Calculations on a two-dimensional (2D) nanosheet of Bi₃SbTe₆ (space group Cm) (2-layer) with HSE06@PBE yield a calculated smallest direct gap of 0.798 eV.
Calculations on Ni₂GeSi (space group Pmc2₁) with SevenNet-l3i5 (machine-learned potential) yield a heat of formation of -0.40 eV/atom.